First-principles data

With PBE, we obtain for the manganese vanadium nitride MnVN₂ (space group R-3m) a unit-cell parameter a of 2.894 angstrom, a cell length c of 14.45 angstrom, a mass density of 6.366 g/cm³, an average nearest-neighbour interatomic distance of 2.056 angstrom, a shortest center-to-vertex distance in the V coordination polyhedron of 2.066 angstrom and a maximum first-shell bond length around vanadium of 2.066 angstrom.
Calculations on rock-salt SrS (space group Fm-3m) (+2.4% biaxial strain parallel to (110)) with PBEsol yield a calculated smallest valence-to-conduction band gap at the same k-point of 2.733 eV. As measured, unstrained SrS (NaCl structure, Fm-3m) has a smallest direct gap of 4.83 eV (2 K, at X).
With SevenNet-0 (machine-learned potential), we obtain for Ta4NbC5 (space group R-3m) (+1% biaxial strain in the (0001) plane) a mean atomic volume of 11.4 Å³/atom.
Calculations on Cd₃TeS₂ (space group Cmc2₁) (+2.4% uniaxial strain parallel to [100]) with Stillinger-Weber (force field) yield a total energy per atom referenced to zero strain of 3.979 meV atom⁻¹ and a uniaxial stress (tension positive) of 1.910 GPa.
With PBEsol, we obtain for In2GaAs2Sb (space group P3m1) (on the lattice of In2GaP2Sb) a near-Fermi-level density of states (DOS, window half-width ≈ 0.2 eV) of 0.063 states/eV per atom.
Calculations on CaFe2O4 (space group Cmcm) (+1% uniaxial strain along [001]) with SevenNet-0 (machine-learned potential) yield a total energy per atom referenced to zero strain of 0.621 meV atom⁻¹ and a uniaxial stress (tension positive) of 1.784 GPa.
Calculations on ordered In₀.₇₅Ga₀.₂₅P (space group I422) with PBEsol yield a near-Fermi-level density of states (DOS, window half-width ≈ 0.2 eV) of 0.537 states/eV per atom.
Calculations on the barium manganese antimonide BaMnSb₂ (space group I4/mmm) (+0.5% biaxial strain parallel to (001)) with PBE yield a total magnetic moment per atom of 0.00 μB per atom.
Calculations on the sodium lithium niobium oxide NaLiNb₂O₆ (space group R3) (-0.8% biaxial strain parallel to (0001)) with PBE yield an out-of-plane strain ε_⊥ for the (0001) orientation of 0.423 %.
With PBEsol, we obtain for MnFePtNi₉ intermetallic (space group P4mm) (applied [001]–[110] shear of +3%) a near-Fermi-level density of states (DOS, window half-width ≈ 0.4 eV) of 1.141 states/eV per atom, an electron spin polarization in an energy window around E_F of -34.21 %, a highest spin magnetic moment among all atomic sites of 3.202 Bohr magnetons, a total energy per atom referenced to zero strain of 4.452 meV atom⁻¹ and a tangential stress of 4.278 GPa.
Calculations on the tantalum niobium nitride Ta₂NbN₃ (space group P-6) (+2% biaxial strain parallel to (10-10)) with PBE (remark: doubtful: the average over energy may be far from the value at the Fermi level itself, and can even change the other way) yield a near-Fermi-level density of states (DOS, window half-width ≈ 0.2 eV) of 0.114 states/eV per atom.
Calculations on Hf2S3Se (space group P3m1) with HSE06@PBE yield a calculated smallest valence-to-conduction band gap at the same k-point of 2.336 eV.
Calculations on the scandium aluminum fluoride ScAl₂F₉ (space group P4/mmm) with PET-MAD-S 1.6+D3(BJ) (machine-learned potential) yield a lowest optical phonon frequency at Γ (imaginary shown as negative) of -104.8 cm^-1.
With PBEsol, we obtain for FePt₂Ni₅ intermetallic (space group P4/mmm) (+1.5% biaxial strain parallel to (001)) a unit-cell parameter a of 5.185 angstrom, a cell length c of 3.543 angstrom, a mass density of 12.89 g/cm³, an average nearest-neighbour interatomic distance of 2.546 angstrom, a shortest center-to-vertex distance in the Ni coordination polyhedron of 2.544 angstrom and a maximum first-shell bond length around nickel of 2.604 angstrom.
Calculations on MgSnSiGeN₄ (space group Cm) (-1% biaxial strain parallel to (001)) with mBJ yield an effective mass of electrons of 0.69 m₀.
Calculations on the hafnium molybdenum nitride HfMo₂N₃ (space group P-6m2) (-1.5% biaxial strain parallel to (10-10)) with PBE yield a cell length c of 16.91 angstrom, a mass density of 10.87 g/cm³, an average nearest-neighbour interatomic distance of 2.197 angstrom, a shortest center-to-vertex distance in the Mo coordination polyhedron of 2.180 angstrom, a maximum first-shell bond length around molybdenum of 2.200 angstrom and an out-of-plane strain ε_⊥ for the (10-10) orientation of 1.089 %.